First-principles data

With r2SCAN+D3(BJ)-ATM, we obtain for orthorhombic GaInScMg (No. 47) a volume per atom of 19.6 A^3/atom.

With LAK, we obtain for tetragonal SnAg₂Mg (No. 123) an electronic density of states near the Fermi level (within about 0.2 eV) of 0.308 states/eV per atom.